Calculated properties

rev-vdW-DF2 gives CH3C(C)NC adsorbed on Ni(111) a shortest interfacial C–Ni bond, adsorbate C to surface Ni of 1.88 Å, a longest C–N bond in the adsorbed species of 1.36 Å, a maximum C-C bond length within the adsorbate of 1.49 Å and a d_C–H of the adsorbed species of 1.10 Å.
rev-vdW-DF2 gives CH3N(C)CCHN(CH2)CH2 adsorption on Ni-terminated δ-Ni2Si(100), axes ordered b < a < c a shortest interfacial C–Ni bond, adsorbate C to surface Ni of 1.89 Å, a shortest interfacial C–Si bond, adsorbate C to surface Si of 1.95 Å, a longest C–N bond in the adsorbed species of 1.46 Å and a d_C–C of the adsorbed species of 1.42 Å.